DFT results

Crystal  Symmetry  System  Method  Remark  Result
AlH on the θ-CuAl2(101) surface terminated by Al and Cu  -  -  RPBE//rev-vdW-DF2  the same calculation in rev-vdW-DF2 missed its lab check  energy of formation from Al(s) and H2(g) 0.10 eV
Mo substituting for Ni at the Σ3 (111)[1-10] symmetric tilt grain boundary in CsCl-type NiAl  -  3.52 solute atoms per nm²  LAK + Landauer transport  the same calculation in r2SCAN missed its lab check on pure metals' clean boundaries; may not be converged  excess specific resistance relative to the clean boundary 0.425 fΩ m²; RA product 1.14 fΩ m²; mean electron reflection probability 55.2 %; Landauer conductance per unit area 0.4832 ×10¹⁵ S/m²
SiO2(101) (α-cristobalite, 4.9 single silanols/nm²)  -  reaction Zr-O-H* + LaCp3 → Zr-O-La(C5H5)2* + CpH (next cycle's ligand exchange; following O-H* + ZrCl4 → O-ZrCl3* + HCl and then O-ZrCl3* + H2O → O-ZrCl2(OH)* + HCl and then O-ZrCl2(OH)* + H2O → O-ZrCl(OH)2* + HCl and then O-ZrCl(OH)2* + H2O → O-Zr(OH)3* + HCl; the grafted Zr is bonded to one O and one OH of the surface), 1.63 nm² cell  r2SCAN+rVV10  -  position of the slab's highest filled level on the vacuum scale following the reaction and release of any volatile product -5.69 eV; position of the reacted slab's lowest empty electronic state relative to E_vac after release of any product gas -1.87 eV; Δμz per cell (z outward, surface after the step minus surface before, any gaseous product removed) -0.51 e Å
silicon carbide  P6_3mc  Ge on Si's site at the C core of the basal 90° Shockley partial, 4H polytype, Burgers vector 1/3⟨1-100⟩, line along ⟨11-20⟩, glide plane (0001), core structure: glide set, with the double-period reconstruction, one defect per 12.3 Å of line  r2SCAN meta-GGA  -  nearest-neighbor distance of Ge in bulk, q = 0 1.95 Å; Lowdin charge of Ge, bulk defect in charge state 0 0.89 e; ΔV_rel (bulk, q = 0) 3.0 Å3
Ni2Al3  P-3m1  Rh migration by the vacancy mechanism, on Al's site, paired with a vacancy of Al, rich limits set by the pure elements or spontaneous vacancies, ignoring other compounds  PBEsol on r2SCAN geometries  the same calculation in r2SCAN missed its lab check; diffusion in real samples may be far faster  activation energy for diffusion including vacancy formation in the nickel-rich limit 3.06 eV; activation energy for diffusion including vacancy formation in the aluminum-rich limit 4.10 eV
silicon  -  Ga_Si-Ga_Si pair, net spin 0 μB at charge 0 and 1 μB at charge -1  HISS  such values missed their lab check  Franck–Condon shift dFC in charge state 0, from the geometry of charge state -1 0.32 eV; HR factor, q = 0, starting at the q = -1 geometry 19; effective phonon energy at charge 0, 0/-1 configuration coordinate 17 meV; Franck–Condon shift dFC in charge state -1, from the geometry of charge state 0 0.41 eV; HR factor, q = -1, starting at the q = 0 geometry 18; effective phonon energy at charge -1, 0/-1 configuration coordinate 23 meV
aqueous cleavage of the Ge-H bond of GeH2(GeH3)-H (a cluster model of germanium) by HF with H3O⁺  -  3 further explicit waters, etchant at 1 mol/L, its parts already together, direct path with no adduct  ωB97M-V/C-PCM//B3LYP-D4  this method missed its lab check  G(reactant complex) − G(separated reactants) at 25 °C 48.9 kJ/mol; Gibbs free energy of activation for Ge–F bond formation, Ge–H bond cleavage and 3 H transfers at 25 °C relative to the separated reactants 146.6 kJ/mol; Gibbs free energy of the product complex relative to the separated reactants at 25 °C 20.1 kJ/mol
O-vacancy–H complex near the interface of SiO2 on the basal polar faces of 4H-SiC  -  0.7 Å into the amorphous SiO2 from interface 2, the C face, (000-1), of 4H-SiC against SiO2  HSE06 hybrid DFT  one site in one model; not checked against measurements  defect passivation energy (products minus reactants) for a molecular H2 reservoir, with EF midway between the VBM and CBM of 4H-SiC 0.00 eV
m-zirconia  -  La_Zr-C_O pair, charge 0, at a 4-fold site of O, C1 symmetry, local vibrational mode: the 2nd highest of 2, an asymmetric Zr-C-Zr stretch  r2SCAN meta-GGA  may lie within the host's longitudinal optical band  mode kinetic energy fraction on the defect C 0.71; squared amplitude of the normalized mass-weighted eigenvector on an O atom close to the defect 0.07; fraction of the mode's kinetic energy on a Zr atom 2.14 Å from the defect's C atom 0.02
amorphous gallium zinc oxide with an atomic Ga:Zn ratio of 1:2  -  Zn atom (bonded to 4 O; 3.01 Å from the defect) at an O vacancy holding one H (charge -1; as H on metal; the missing O was bonded to 1 Ga and 3 Zn; nearest metals Zn at 1.7 Å, Ga at 1.9 Å, Zn at 1.9 Å, Zn at 2.0 Å and Zn at 3.5 Å)  HSE06 on r2SCAN geometries  such values missed their lab check; a learned potential made the glass; it may ionize in a larger cell; metals trap two of the electrons, and in HSE06 such forms are almost never as stable as charge +1  C_Q (e²qQ/h) of ⁶⁷Zn 14.7 MHz
reaction RhO(EtCp)* → RhO* + (EtCp)* on Rh(100)  -  -  r2SCAN+rVV10//rev-vdW-DF2  the same calculation in rev-vdW-DF2 missed its lab check; a bond is so stretched that an adsorbate may be little more than its pieces; further bonds break past the saddle  ETS − EIS, with the adsorbed reactant as initial state 0.51 eV
hexagonal 2H-WS2 (P63/mmc) with S sites 2.08% occupied by I (7.7×10²⁰ dopants/cm³)  -  bulk layered crystal, periodic array of neutral dopants, at the undoped r2SCAN+rVV10 lattice, no spin-orbit coupling  TASK on r2SCAN+rVV10 geometries  not checked against measurements; its carriers are neither clearly free nor bound  valence-band shift ΔEv relative to the undoped crystal, aligned at the host cores -0.018 eV; band-unfolding weight of the VBM state 99 %; projection of the VBM state onto I 0.2 %; spin splitting at the top of the valence band (E_minority − E_majority) 0.007 eV; energy shift of the bottom of the conduction band on doping, with the cores of the host atoms lined up -0.115 eV; spectral weight retained by the conduction band edge 87 %
hydroxylated wurtzite ZnO(10-10) (OH_t 3.0 nm⁻², OH_br 3.0 nm⁻², H2O 3.0 nm⁻²)  -  N atom (in C6H18N3Sn; bonded to 2 C and Sn; accepting an H bond from O) of the adsorbed product of the step O-H* + Sn(NMe2)4 → O-Sn(NMe2)3* + HNMe2, coverage 0.75 per nm²  r2SCAN on r2SCAN+rVV10 geometries  the product may have lower forms  ground-state Bader charge of N -1.23 e; q_Bader(N) with the core hole (hole charge included) -1.18 e; core-hole-induced increase in the adsorbate's Bader electron count (overestimates CT) 0.20
zinc-blende GaSb  F-43m  vacancy on Sb's site, charge +1, no free-carrier scattering, 1e20 defects/cm³, 300 K, relaxation-time approximation  PBEsol (partly with r2SCAN force constants) + T-matrix and Boltzmann transport  the same calculation in r2SCAN missed its lab check on dopants that give free carriers; the defect's scattering is probably a little low; from a small supercell, whose images affect the defect strongly; the host's gap nearly or wholly closes in this functional; a lower structure may have been missed; this charge state may not be the stable one  upper cutoff frequency for 50% of the cumulative phonon thermal conductivity 0.70 THz; mean free path below which phonons carry 50% of the heat 310 nm
one Cs atom on free-standing monolayer 1H-WSe2 with O in place of one Se of the upper face  -  -  HSE06+rVV10 on r2SCAN+rVV10 geometries  not checked against measurements  top-to-bottom penetration barrier (Eb) from the as-landed adsorbed state 10.20 eV; ΔE‡ for upward passage through the sheet, relative to the landing site on the lower face 9.59 eV
a-InGaZnO (In:Ga:Zn = 2:1:3)  -  O atom (bonded to 1 Ga and 3 Zn at 1.81 to 2.13 Å), defect-free, quenched sample 5  LAK on r2SCAN geometries  such values missed their lab check; a learned potential made the glass  nuclear quadrupole coupling constant C_Q of ¹⁷O 3.94 MHz